We ran r²SCAN on tin substituting for gallium together with added hydrogen near the amorphous Al2O3/amorphous InGaZnO4 interface (0.6 Å into the amorphous InGaZnO4 from interface 1) (remark: one site in one model; this method missed its lab check) and found that its O-H bond distance, charge state +2 is 0.973 angstrom, its harmonic-approximation O-H stretch wavenumber ν̃ at q = +2 is 3580 1/cm, its anharmonic O-H stretch wavenumber, charge state +2 is 3353 1/cm, its harmonic ν̃(O–D) for defect charge +2 is 2607 1/cm and its anharmonic ν(O-D), q = +2 is 2487 1/cm. When a Si dangling bond (backed by two O and one Si) with added OH near the interface of SiO2 on Si0.75Ge0.25(110) strained to Si (1.4 Å into the amorphous SiO2 from interface 1) is calculated with r²SCAN (remark: one site in one model; this method missed its lab check), the O-H bond distance, charge state 0 is 0.967 angstrom, the harmonic-approximation O-H stretch wavenumber ν̃ at q = 0 is 3721 1/cm, the anharmonic O-H stretch wavenumber, charge state 0 is 3535 1/cm, the harmonic ν̃(O–D) for defect charge 0 is 2709 1/cm and the anharmonic ν(O-D), q = 0 is 2610 1/cm. When a Si dangling bond (backed by two O and one Si) with added OH near the interface of SiO2 on Si(110) (1.4 Å into the amorphous SiO2 from interface 1) is calculated with r²SCAN (remark: one site in one model; this method missed its lab check), the O-H bond distance, charge state 0 is 0.967 angstrom, the harmonic-approximation O-H stretch wavenumber ν̃ at q = 0 is 3717 1/cm, the anharmonic O-H stretch wavenumber, charge state 0 is 3530 1/cm, the harmonic ν̃(O–D) for defect charge 0 is 2706 1/cm and the anharmonic ν(O-D), q = 0 is 2606 1/cm. We ran r²SCAN on silicon substituting for indium together with added hydrogen near the amorphous Al2O3/amorphous In3GaZn2O8 interface (2.3 Å into the amorphous In3GaZn2O8 from interface 1) (remark: one site in one model; this method missed its lab check) and found that its O-H bond distance, charge state +2 is 0.987 angstrom, its harmonic-approximation O-H stretch wavenumber ν̃ at q = +2 is 3269 1/cm, its anharmonic O-H stretch wavenumber, charge state +2 is 2960 1/cm, its harmonic ν̃(O–D) for defect charge +2 is 2380 1/cm and its anharmonic ν(O-D), q = +2 is 2217 1/cm. We ran r²SCAN on an O vacancy with added 2 H near the interface of amorphous SiO2 on amorphous InGaZnO4 (1.3 Å into the amorphous InGaZnO4 from interface 1) (remark: one site in one model; the passivant doesn't stay bonded at the defect; this method missed its lab check) and found that its O-H bond distance, charge state +4 is 1.024 angstrom, its harmonic-approximation O-H stretch wavenumber ν̃ at q = +4 is 2565 1/cm, its anharmonic O-H stretch wavenumber, charge state +4 is 2070 1/cm, its harmonic ν̃(O–D) for defect charge +4 is 1868 1/cm and its anharmonic ν(O-D), q = +4 is 1594 1/cm. When O vacancy with 2 added H atoms near the amorphous Al2O3/amorphous InGaZn4O7 interface (1.9 Å into the amorphous Al2O3 from interface 1) is calculated with r²SCAN (remark: one site in one model; the passivant doesn't stay bonded at the defect; its depth differs with its charge; this method missed its lab check), the O-H bond distance, charge state +4 is 0.990 angstrom, the harmonic-approximation O-H stretch wavenumber ν̃ at q = +4 is 3228 1/cm, the anharmonic O-H stretch wavenumber, charge state +4 is 2892 1/cm, the harmonic ν̃(O–D) for defect charge +4 is 2350 1/cm and the anharmonic ν(O-D), q = +4 is 2174 1/cm. We ran r2SCAN+rVV10 on the oxygen dangling bond (two hafnium neighbors) with added hydrogen close to the interface of amorphous HfO2 on single-layer WSe2 (1.2 Å into the amorphous HfO2 from interface 2) (remark: one site in one model; this method missed its lab check) and found that its O-H bond distance, charge state 0 is 0.998 angstrom, its harmonic-approximation O-H stretch wavenumber ν̃ at q = 0 is 3046 1/cm, its anharmonic O-H stretch wavenumber, charge state 0 is 2602 1/cm, its harmonic ν̃(O–D) for defect charge 0 is 2218 1/cm and its anharmonic ν(O-D), q = 0 is 1992 1/cm. When V_In + 3H near the interface of a-Al2O3 on bixbyite In2O3(001) (3.7 Å into the bixbyite In2O3 from interface 1) is calculated with r²SCAN (remark: one site in one model; this method missed its lab check), the O-H bond distance, charge state 0 is 0.970 angstrom, the harmonic-approximation O-H stretch wavenumber ν̃ at q = 0 is 3689 1/cm, the anharmonic O-H stretch wavenumber, charge state 0 is 3510 1/cm, the harmonic ν̃(O–D) for defect charge 0 is 2686 1/cm and the anharmonic ν(O-D), q = 0 is 2590 1/cm. We ran r²SCAN on O vacancy with 2 added H atoms near the amorphous HfO2/amorphous In2O3 interface (2.0 Å into the amorphous HfO2 from interface 1) (remark: one site in one model; the passivant doesn't stay bonded at the defect; this method missed its lab check) and found that its O-H bond distance, charge state +4 is 1.026 angstrom, its harmonic-approximation O-H stretch wavenumber ν̃ at q = +4 is 2472 1/cm, its harmonic ν̃(O–D) for defect charge +4 is 1799 1/cm and its anharmonic ν(O-D), q = +4 is 1369 1/cm. We ran r²SCAN on tin substituting for gallium together with added hydrogen near the amorphous Al2O3/amorphous InGa3Zn2O8 interface (6.3 Å into the amorphous InGa3Zn2O8 from interface 1) (remark: one site in one model; its depth differs with its charge; this method missed its lab check) and found that its O-H bond distance, charge state +2 is 1.000 angstrom, its harmonic-approximation O-H stretch wavenumber ν̃ at q = +2 is 2999 1/cm, its anharmonic O-H stretch wavenumber, charge state +2 is 2583 1/cm, its harmonic ν̃(O–D) for defect charge +2 is 2183 1/cm and its anharmonic ν(O-D), q = +2 is 1968 1/cm. We ran r2SCAN+rVV10 on a regular Sn-Al bond with added H near the interface of amorphous Al2O3 on SnO(001) (0.7 Å into the SnO from interface 1) (remark: one site in one model; the passivant doesn't stay bonded at the defect; the defect moves or rebonds away from this site; this method missed its lab check) and found that its O-H bond distance, charge state +1 is 0.983 angstrom, its harmonic-approximation O-H stretch wavenumber ν̃ at q = +1 is 3393 1/cm, its anharmonic O-H stretch wavenumber, charge state +1 is 3108 1/cm, its harmonic ν̃(O–D) for defect charge +1 is 2470 1/cm and its anharmonic ν(O-D), q = +1 is 2320 1/cm. We ran r²SCAN on oxygen-vacancy–hydrogen complex near the interface of an amorphous HfO2 film on amorphous In3GaZn2O8 (0.5 Å into the amorphous In3GaZn2O8 from interface 2) (remark: one site in one model; the passivant doesn't stay bonded at the defect; this method missed its lab check) and found that its O-H bond distance, charge state +3 is 0.997 angstrom, its harmonic-approximation O-H stretch wavenumber ν̃ at q = +3 is 3067 1/cm, its anharmonic O-H stretch wavenumber, charge state +3 is 2645 1/cm, its harmonic ν̃(O–D) for defect charge +3 is 2233 1/cm and its anharmonic ν(O-D), q = +3 is 2017 1/cm. When oxygen-vacancy–hydrogen complex near the interface of an amorphous HfO2 film on amorphous SiO2 (1.2 Å into the amorphous HfO2 from interface 1) is calculated with r²SCAN (remark: one site in one model; the passivant doesn't stay bonded at the defect; this method missed its lab check), the O-H bond distance, charge state +3 is 0.973 angstrom, the harmonic-approximation O-H stretch wavenumber ν̃ at q = +3 is 3659 1/cm, the anharmonic O-H stretch wavenumber, charge state +3 is 3488 1/cm, the harmonic ν̃(O–D) for defect charge +3 is 2664 1/cm and the anharmonic ν(O-D), q = +3 is 2573 1/cm. When a Ge dangling bond (backed by two Ge and one O) with added OH near the interface of SiO2 on Ge(001) (0.6 Å into the Ge from interface 1) is calculated with r²SCAN (remark: one site in one model; this method missed its lab check), the O-H bond distance, charge state 0 is 0.972 angstrom, the harmonic-approximation O-H stretch wavenumber ν̃ at q = 0 is 3612 1/cm, the anharmonic O-H stretch wavenumber, charge state 0 is 3404 1/cm, the harmonic ν̃(O–D) for defect charge 0 is 2630 1/cm and the anharmonic ν(O-D), q = 0 is 2519 1/cm. When a Si dangling bond (backed by two Ge and one Si) with added OH near the interface of HfO2/SiO2 on Si0.75Ge0.25(001) strained to Si (0.6 Å into the Si0.75Ge0.25 from interface 4, the lower (001) face of Si0.75Ge0.25 against SiO2) is calculated with r²SCAN (remark: one site in one model; this method missed its lab check), the O-H bond distance, charge state 0 is 0.963 angstrom, the harmonic-approximation O-H stretch wavenumber ν̃ at q = 0 is 3779 1/cm, the anharmonic O-H stretch wavenumber, charge state 0 is 3602 1/cm, the harmonic ν̃(O–D) for defect charge 0 is 2751 1/cm and the anharmonic ν(O-D), q = 0 is 2657 1/cm. When an O vacancy with added H near the interface of amorphous HfO2 on amorphous InGaZnO4 (1.0 Å into the amorphous InGaZnO4 from interface 1) is calculated with r²SCAN (remark: one site in one model; the passivant doesn't stay bonded at the defect; this method missed its lab check), the O-H bond distance, charge state +3 is 0.979 angstrom, the harmonic-approximation O-H stretch wavenumber ν̃ at q = +3 is 3491 1/cm, the anharmonic O-H stretch wavenumber, charge state +3 is 3250 1/cm, the harmonic ν̃(O–D) for defect charge +3 is 2542 1/cm and the anharmonic ν(O-D), q = +3 is 2415 1/cm.